First-principles data

According to PBEsol, FeMnPtAu5 (space group Pmm2) has a frequency of the lowest Γ-point optical mode (negative values denote imaginary frequencies) of 48.61 1/cm.

According to PET-OMat-S (machine-learned potential), AuCu9Sn2 (space group #123) has a frequency of the lowest Γ-point optical mode (negative values denote imaginary frequencies) of 57.17 1/cm.

According to PBEsol, AlO6Y3 (space group #146) has a frequency of the lowest Γ-point optical mode (negative values denote imaginary frequencies) of 160.1 1/cm, a mean clamped-ion dielectric constant of 4.206, a zero-frequency electronic refractive index (directional average) of 2.051 and a ne − no of -0.056.

According to PET-OMAD-S (machine-learned potential), Ag2Ga2Y (space group #139) has a frequency of the lowest Γ-point optical mode (negative values denote imaginary frequencies) of 83.56 1/cm.

At the PET-OMat-S (machine-learned potential) level, IrTa7 (space group #229) shows a frequency of the lowest Γ-point optical mode (negative values denote imaginary frequencies) of 80.02 1/cm.

At the PET-OMAD-S (machine-learned potential) level, Zr2TiSi2 (space group P4/mbm) shows a frequency of the lowest Γ-point optical mode (negative values denote imaginary frequencies) of 101.5 1/cm.

According to MACE-MPA-0 (machine-learned potential), InNi2Ti2 (space group #127) has a frequency of the lowest Γ-point optical mode (negative values denote imaginary frequencies) of 80.72 1/cm.

According to MACE-MPA-0 (machine-learned potential), BaO6SnTi2 (space group #8) has a frequency of the lowest Γ-point optical mode (negative values denote imaginary frequencies) of -29.24 1/cm.

According to PBEsol, PbPd2Sn3 (space group #224) has a frequency of the lowest Γ-point optical mode (negative values denote imaginary frequencies) of 54.86 1/cm.

According to PBEsol, O8P2Pd3 (space group #2) has a frequency of the lowest Γ-point optical mode (negative values denote imaginary frequencies) of 104.4 1/cm.

According to PET-OMat-S (machine-learned potential), Ge3Ni2Pt2Si (space group #6) has a frequency of the lowest Γ-point optical mode (negative values denote imaginary frequencies) of 73.37 1/cm.

At the SevenNet-l3i5 (machine-learned potential) level, O8Si2SnZn3 (space group #12) shows a frequency of the lowest Γ-point optical mode (negative values denote imaginary frequencies) of -66.67 1/cm.

According to MACE-MPA-0 (machine-learned potential), GaLaPdSi (space group #63) has a frequency of the lowest Γ-point optical mode (negative values denote imaginary frequencies) of 59.96 1/cm.

At the CHGNet 0.3.0 (machine-learned potential) level, O4SnV (space group #26) shows a frequency of the lowest Γ-point optical mode (negative values denote imaginary frequencies) of 31.73 1/cm.

At the PET-MAD-S 1.6 (machine-learned potential) level, Al2Hf5N3 (space group #166) shows a frequency of the lowest Γ-point optical mode (negative values denote imaginary frequencies) of 54.22 1/cm.

At the r²SCAN level, willemite-type zinc germanate ([0001] axis strained uniaxially by -1%) shows a frequency of the lowest Γ-point optical mode (negative values denote imaginary frequencies) of 65.05 1/cm.

At the SevenNet-0 (machine-learned potential) level, NSbSr2Zn (space group #11) shows a frequency of the lowest Γ-point optical mode (negative values denote imaginary frequencies) of 45.87 1/cm.

According to PBEsol, AlC2GeW4 (space group #187) has a frequency of the lowest Γ-point optical mode (negative values denote imaginary frequencies) of 52.20 1/cm.

According to PBEsol, ScRuIn5 (space group P4/mmm) has a frequency of the lowest Γ-point optical mode (negative values denote imaginary frequencies) of 76.81 1/cm.

At the MACE-MPA-0 (machine-learned potential) level, Al6IrNiPt2 (space group #156) shows a frequency of the lowest Γ-point optical mode (negative values denote imaginary frequencies) of 67.29 1/cm.

At the MACE-MPA-0 (machine-learned potential) level, CIn2N2O2 (space group #194) shows a frequency of the lowest Γ-point optical mode (negative values denote imaginary frequencies) of 23.69 1/cm.

At the PET-MAD-S 1.6 (machine-learned potential) level, BaClPPb (space group #160) shows a frequency of the lowest Γ-point optical mode (negative values denote imaginary frequencies) of 60.14 1/cm.

At the GFN1-xTB (tight binding) level, NiSi2 (space group Fm-3m) (-1.5% biaxial strain in the (001) plane) shows a frequency of the lowest Γ-point optical mode (negative values denote imaginary frequencies) of 150.8 1/cm.

At the PET-OMat-S (machine-learned potential) level, In2Pd5Sc (space group #139) shows a frequency of the lowest Γ-point optical mode (negative values denote imaginary frequencies) of 90.68 1/cm.